DFT results

We ran LAK on r²SCAN geometries on an In atom (neighbours O at 2.08, 2.28, 2.31, 2.38 and 2.47 Å; nearest metal Zn at 2.92 Å; 2.24 Å from the defect) with the most spin in its sphere at an O vacancy holding two H (charge +1; as one H on metal and a hydroxyl; the missing O was bonded to 1 In and 2 Ga; nearest metals Ga at 2.0 Å, Ga at 2.2 Å, In at 2.3 Å, Zn at 2.9 Å and Zn at 3.0 Å) in amorphous-phase InGaZnO4 (remark: a learned potential made the glass; it may ionize in a larger cell; this form is never the stable one in HSE06) and found that its integrated s spin density within the atom's PAW sphere is 0.204 electrons, its p-projected spin density integrated over the atomic PAW sphere is 0.068 electrons and its d-orbital spin population in the atom's PAW sphere is -0.005 electrons.
We ran r2SCAN meta-GGA on an In atom (neighbours O at 2.09, 2.11, 2.13, 2.17 and 2.22 Å; nearest metal Ga at 3.08 Å; 2.53 Å from the defect) at an O vacancy (charge +1; the missing O was bonded to 1 In and 3 Ga; nearest metals Ga at 1.8 Å, Ga at 2.1 Å, Ga at 2.5 Å, In at 2.5 Å and Ga at 3.2 Å) in a-In–Ga–Zn–O with cation ratio In:Ga:Zn = 1:4:1 (remark: a learned potential made the glass; this form is never the stable one in HSE06) and found that its integrated s spin density within the atom's PAW sphere is 0.001 electrons, its p-projected spin density integrated over the atomic PAW sphere is -0.001 electrons and its d-orbital spin population in the atom's PAW sphere is 0.000 electrons.
When a Zn atom (neighbours O at 2.00, 2.05, 2.05 and 2.06 Å; nearest metal Zn at 2.59 Å; 2.32 Å from the defect) at an O vacancy (charge +1; the missing O was bonded to 2 In and 2 Zn; nearest metals Zn at 1.8 Å, Zn at 2.3 Å, In at 2.4 Å, In at 2.6 Å and Zn at 2.8 Å) in amorphous ternary oxide containing indium and zinc in a mole ratio of 1 to 3 is calculated with LAK on r²SCAN geometries (remark: a learned potential made the glass; it may ionize in a larger cell; this form is never the stable one in HSE06), the integrated s spin density within the atom's PAW sphere is 0.021 electrons, the p-projected spin density integrated over the atomic PAW sphere is 0.023 electrons and the d-orbital spin population in the atom's PAW sphere is 0.015 electrons.
We ran HSE06 on r²SCAN geometries on a Zn atom (neighbours O at 1.92, 1.93 and 2.04 Å; nearest metal In at 2.88 Å; 1.83 Å from the defect) at an O vacancy (charge +1; the missing O was bonded to 3 In and 1 Zn; nearest metals Zn at 1.8 Å, In at 2.3 Å, In at 2.5 Å, In at 2.8 Å and In at 2.9 Å) in a-In–Ga–Zn–O with cation ratio In:Ga:Zn = 5:1:6 (remark: a learned potential made the glass; it may ionize in a larger cell; this form is never the stable one in HSE06) and found that its integrated s spin density within the atom's PAW sphere is 0.049 electrons, its p-projected spin density integrated over the atomic PAW sphere is 0.042 electrons and its d-orbital spin population in the atom's PAW sphere is 0.003 electrons.
When a Zn atom (neighbours O at 1.94, 2.02 and 2.02 Å; H at 1.80 Å; nearest metal Ga at 2.78 Å; 1.8 Å from the defect) at an O vacancy holding one H (charge 0; as H on metal; the missing O was bonded to 2 Ga and 1 Zn; nearest metals Ga at 1.7 Å, Ga at 2.1 Å, Zn at 2.2 Å, Ga at 3.1 Å and Ga at 3.3 Å) in amorphous ternary oxide containing gallium and zinc in a mole ratio of 2 to 1 is calculated with LAK on r²SCAN geometries (remark: a learned potential made the glass; it may ionize in a larger cell; this form is never the stable one in HSE06), the integrated s spin density within the atom's PAW sphere is 0.011 electrons, the p-projected spin density integrated over the atomic PAW sphere is 0.010 electrons and the d-orbital spin population in the atom's PAW sphere is 0.002 electrons.
We ran r2SCAN meta-GGA on an O atom (neighbours Ga at 1.90 Å (which has 3 O), Zn at 1.97 Å (4 O), Zn at 2.02 Å (4 O), Zn at 2.05 Å (4 O); 2.77 Å from the defect) at an O vacancy (charge +1; the missing O was bonded to 1 Ga and 3 Zn; nearest metals Ga at 1.7 Å, Zn at 1.8 Å, Zn at 2.6 Å, Zn at 2.6 Å and Zn at 3.5 Å) in amorphous Ga-Zn oxide (Ga:Zn = 1:2) (remark: a learned potential made the glass; this form is never the stable one in HSE06) and found that its integrated s spin density within the atom's PAW sphere is 0.007 electrons and its p-projected spin density integrated over the atomic PAW sphere is 0.060 electrons.
We ran r2SCAN meta-GGA on a Zn atom (neighbours O at 1.87, 1.94, 2.04 and 2.28 Å; nearest metal Zn at 2.84 Å; 3.22 Å from the defect) at an O vacancy (charge +1; the missing O was bonded to 1 Ga and 2 Zn; nearest metals Ga at 1.5 Å, Zn at 2.1 Å, Zn at 2.2 Å, Ga at 2.9 Å and Ga at 3.2 Å) in amorphous ternary oxide containing gallium and zinc in a mole ratio of 1 to 1 (remark: a learned potential made the glass; this form is never the stable one in HSE06) and found that its integrated s spin density within the atom's PAW sphere is 0.004 electrons, its p-projected spin density integrated over the atomic PAW sphere is 0.002 electrons and its d-orbital spin population in the atom's PAW sphere is 0.001 electrons.
We ran HSE06 on r²SCAN geometries on an H atom (neighbours In at 2.40 Å (which has 5 O); nearest O at 2.40 and 2.58 Å) with the most spin in its sphere at interstitial H (charge 0; as H on metal; nearest metals In at 2.4 Å, Zn at 2.7 Å, Zn at 2.8 Å, Zn at 3.0 Å and In at 3.1 Å) in a-In–Ga–Zn–O with cation ratio In:Ga:Zn = 3:1:2 (remark: a learned potential made the glass; the structure isn't a minimum in HSE06; this form is never the stable one in HSE06) and found that its integrated s spin density within the atom's PAW sphere is 0.348 electrons.
When an H atom (neighbours Ga at 1.78 Å (which has 5 O); nearest O at 2.40 and 2.46 Å) with the most spin in its sphere at interstitial H (charge 0; as H on metal; nearest metals Ga at 1.8 Å, Ga at 2.5 Å, Zn at 2.7 Å, Zn at 3.1 Å and Zn at 3.3 Å) in amorphous In-Ga-Zn oxide (In:Ga:Zn = 1:3:6) is calculated with r2SCAN meta-GGA (remark: a learned potential made the glass; this form is never the stable one in HSE06), the integrated s spin density within the atom's PAW sphere is 0.236 electrons.
We ran r2SCAN meta-GGA on a Ga atom (neighbours O at 1.85, 1.88, 1.89, 2.07 and 2.10 Å; nearest metal Ga at 3.08 Å; 4.73 Å from the defect) at an O vacancy (charge +1; the missing O was bonded to 1 In and 2 Ga; nearest metals Ga at 1.8 Å, Ga at 1.9 Å, In at 2.7 Å, Zn at 3.4 Å and In at 3.5 Å) in a-In–Ga–Zn–O with cation ratio In:Ga:Zn = 1:3:2 (remark: a learned potential made the glass; this form is never the stable one in HSE06) and found that its integrated s spin density within the atom's PAW sphere is 0.003 electrons, its p-projected spin density integrated over the atomic PAW sphere is 0.005 electrons and its d-orbital spin population in the atom's PAW sphere is 0.002 electrons.
When an In atom (neighbours O at 2.12, 2.13, 2.17, 2.27 and 2.34 Å; nearest metal Ga at 3.02 Å; 2.17 Å from the defect) with the most spin in its sphere at an O vacancy (charge +1; the missing O was bonded to 2 In and 2 Zn; nearest metals Zn at 1.8 Å, In at 2.2 Å, In at 2.5 Å, Zn at 2.6 Å and Ga at 3.3 Å) in amorphous In-Ga-Zn oxide (In:Ga:Zn = 1:1:2) is calculated with r2SCAN meta-GGA (remark: a learned potential made the glass; this form is never the stable one in HSE06), the integrated s spin density within the atom's PAW sphere is 0.042 electrons, the p-projected spin density integrated over the atomic PAW sphere is 0.038 electrons and the d-orbital spin population in the atom's PAW sphere is 0.012 electrons.
We ran r2SCAN meta-GGA on an O atom (neighbours Ga at 1.80 Å (which has 4 O), Ga at 1.82 Å (3 O); 2.83 Å from the defect) at an O vacancy (charge +1; the missing O was bonded to 2 In and 2 Ga; nearest metals Ga at 1.7 Å, In at 2.0 Å, In at 2.4 Å, Ga at 2.5 Å and Ga at 3.4 Å) in amorphous ternary oxide containing indium and gallium in a mole ratio of 1 to 2 (remark: a learned potential made the glass; this form is never the stable one in HSE06) and found that its integrated s spin density within the atom's PAW sphere is 0.002 electrons and its p-projected spin density integrated over the atomic PAW sphere is 0.074 electrons.
When an O atom (neighbours Zn at 2.03 Å (which has 4 O), Zn at 2.09 Å (4 O), In at 2.20 Å (4 O), In at 2.20 Å (6 O); 4.89 Å from the defect) at an O vacancy holding one H (charge 0; as H on metal; the missing O was bonded to 2 In and 1 Zn; nearest metals Zn at 1.8 Å, In at 2.1 Å, In at 2.3 Å, In at 3.4 Å and Zn at 3.4 Å) in a-In–Ga–Zn–O with cation ratio In:Ga:Zn = 2:1:3 is calculated with HSE06 on r²SCAN geometries (remark: a learned potential made the glass; it may ionize in a larger cell; this form is never the stable one in HSE06), the integrated s spin density within the atom's PAW sphere is 0.007 electrons and the p-projected spin density integrated over the atomic PAW sphere is 0.054 electrons.
We ran LAK on r²SCAN geometries on an In atom (neighbours O at 2.02, 2.13, 2.16, 2.18 and 2.20 Å; H at 2.09 Å; nearest metal Zn at 2.88 Å; 2.09 Å from the defect) at an O vacancy holding two H (charge +1; as two H on metals; the missing O was bonded to 1 In, 1 Ga and 1 Zn; nearest metals Zn at 1.7 Å, Ga at 2.0 Å, In at 2.3 Å, Ga at 2.8 Å and Zn at 3.6 Å) in amorphous In-Ga-Zn oxide (In:Ga:Zn = 2:1:1) (remark: a learned potential made the glass; the structure isn't a minimum in HSE06; this form is never the stable one in HSE06) and found that its integrated s spin density within the atom's PAW sphere is -0.002 electrons, its p-projected spin density integrated over the atomic PAW sphere is 0.001 electrons and its d-orbital spin population in the atom's PAW sphere is 0.007 electrons.
When a Ga atom (neighbours O at 1.79, 1.86 and 1.90 Å; H at 1.59 Å; nearest metal Ga at 3.05 Å; 1.59 Å from the defect) at an O vacancy holding one H (charge 0; as H on metal; the missing O was bonded to 3 Ga; nearest metals Ga at 1.8 Å, Ga at 2.0 Å, Ga at 2.1 Å, Ga at 3.2 Å and Ga at 3.4 Å) in amorphous ternary oxide containing gallium and zinc in a mole ratio of 5 to 1 is calculated with LAK on r²SCAN geometries (remark: a learned potential made the glass; it may ionize in a larger cell; this form is never the stable one in HSE06), the integrated s spin density within the atom's PAW sphere is 0.005 electrons, the p-projected spin density integrated over the atomic PAW sphere is 0.008 electrons and the d-orbital spin population in the atom's PAW sphere is 0.006 electrons.
We ran LAK on r²SCAN geometries on an O atom (neighbours In at 2.06 Å (which has 4 O), In at 2.14 Å (5 O), In at 2.30 Å (6 O), In at 2.41 Å (6 O); 2.82 Å from the defect) at an O vacancy (charge +1; the missing O was bonded to 3 In; nearest metals In at 2.1 Å, In at 2.3 Å, In at 2.4 Å, In at 2.8 Å and Ga at 3.7 Å) in amorphous ternary oxide containing indium and gallium in a mole ratio of 3 to 1 (remark: a learned potential made the glass; it may ionize in a larger cell; this form is never the stable one in HSE06) and found that its integrated s spin density within the atom's PAW sphere is 0.008 electrons and its p-projected spin density integrated over the atomic PAW sphere is 0.062 electrons.
When an O atom (neighbours In at 2.21 Å (which has 6 O), In at 2.28 Å (6 O), In at 2.30 Å (5 O), In at 2.32 Å (4 O); 2.46 Å from the defect) at an O vacancy holding one H (charge 0; as H on metal; the missing O was bonded to 3 In; nearest metals In at 1.6 Å, In at 2.1 Å, In at 2.4 Å, In at 3.1 Å and In at 3.8 Å) in amorphous-phase In2O3 is calculated with HSE06 on r²SCAN geometries (remark: a learned potential made the glass; this form is never the stable one in HSE06), the integrated s spin density within the atom's PAW sphere is 0.005 electrons and the p-projected spin density integrated over the atomic PAW sphere is 0.056 electrons.
We ran LAK on r²SCAN geometries on a Zn atom (neighbours O at 1.87, 1.95 and 1.96 Å; nearest metal Ga at 2.98 Å; 1.88 Å from the defect) at an O vacancy (charge +1; the missing O was bonded to 2 Ga and 1 Zn; nearest metals Ga at 1.9 Å, Zn at 1.9 Å, Ga at 1.9 Å, Ga at 3.1 Å and Ga at 3.3 Å) in a-In–Ga–Zn–O with cation ratio In:Ga:Zn = 1:2:1 (remark: a learned potential made the glass; the structure isn't a minimum in HSE06; this form is never the stable one in HSE06) and found that its integrated s spin density within the atom's PAW sphere is 0.005 electrons, its p-projected spin density integrated over the atomic PAW sphere is 0.021 electrons and its d-orbital spin population in the atom's PAW sphere is 0.016 electrons.
When an In atom (neighbours O at 2.12, 2.15, 2.18, 2.20, 2.26 and 2.34 Å; nearest metal Ga at 3.05 Å; 4.8 Å from the defect) at an O vacancy (charge +1; the missing O was bonded to 1 In and 2 Ga; nearest metals Ga at 1.7 Å, Ga at 1.8 Å, In at 2.5 Å, In at 3.5 Å and In at 3.8 Å) in amorphous ternary oxide containing indium and gallium in a mole ratio of 1 to 1 is calculated with LAK on r²SCAN geometries (remark: a learned potential made the glass; this form is never the stable one in HSE06), the integrated s spin density within the atom's PAW sphere is 0.002 electrons, the p-projected spin density integrated over the atomic PAW sphere is 0.001 electrons and the d-orbital spin population in the atom's PAW sphere is 0.001 electrons.
When a Ga atom (neighbours O at 1.84, 1.88 and 1.89 Å; H at 1.58 Å; nearest metal Ga at 2.77 Å; 1.58 Å from the defect) at an O vacancy holding one H (charge 0; as H on metal; the missing O was bonded to 1 In and 2 Ga; nearest metals Ga at 1.8 Å, Ga at 2.0 Å, In at 2.1 Å, Ga at 3.6 Å and Ga at 3.6 Å) in amorphous ternary oxide containing indium and gallium in a mole ratio of 1 to 5 is calculated with r2SCAN meta-GGA (remark: a learned potential made the glass; it may ionize in a larger cell; this form is never the stable one in HSE06), the integrated s spin density within the atom's PAW sphere is 0.007 electrons, the p-projected spin density integrated over the atomic PAW sphere is 0.011 electrons and the d-orbital spin population in the atom's PAW sphere is 0.005 electrons.
When an In atom (neighbours O at 2.06, 2.08, 2.14, 2.22 and 2.25 Å; nearest metal Zn at 2.97 Å; 4.18 Å from the defect) at an O vacancy (charge +1; the missing O was bonded to 1 In and 2 Zn; nearest metals Zn at 1.9 Å, Zn at 1.9 Å, In at 2.1 Å, Zn at 3.3 Å and Zn at 3.4 Å) in amorphous In-Zn oxide (In:Zn = 1:2) is calculated with HSE06 on r²SCAN geometries (remark: a learned potential made the glass; this form is never the stable one in HSE06), the integrated s spin density within the atom's PAW sphere is 0.001 electrons, the p-projected spin density integrated over the atomic PAW sphere is 0.000 electrons and the d-orbital spin population in the atom's PAW sphere is 0.000 electrons.
When an In atom (neighbours O at 2.07, 2.07, 2.08, 2.24 and 2.37 Å; nearest metal Zn at 3.10 Å; 3.65 Å from the defect) at an O vacancy (charge +1; the missing O was bonded to 2 In and 1 Zn; nearest metals In at 1.5 Å, In at 2.5 Å, Zn at 2.7 Å, Ga at 3.2 Å and In at 3.5 Å) in a-In–Ga–Zn–O with cation ratio In:Ga:Zn = 3:1:1 is calculated with r2SCAN meta-GGA (remark: a learned potential made the glass; this form is never the stable one in HSE06), the integrated s spin density within the atom's PAW sphere is 0.003 electrons, the p-projected spin density integrated over the atomic PAW sphere is 0.002 electrons and the d-orbital spin population in the atom's PAW sphere is 0.000 electrons.
When an In atom (neighbours O at 1.99, 2.02, 2.10 and 2.10 Å; nearest metal Zn at 3.17 Å; 3.18 Å from the defect) at interstitial H (charge 0; as H on metal; nearest metals Zn at 1.7 Å, Zn at 2.8 Å, Ga at 2.9 Å, In at 3.2 Å and In at 3.3 Å) in amorphous In-Ga-Zn oxide (In:Ga:Zn = 2:1:2) is calculated with r2SCAN meta-GGA (remark: a learned potential made the glass; the structure isn't a minimum in HSE06; this form is never the stable one in HSE06), the integrated s spin density within the atom's PAW sphere is -0.001 electrons, the p-projected spin density integrated over the atomic PAW sphere is -0.001 electrons and the d-orbital spin population in the atom's PAW sphere is 0.000 electrons.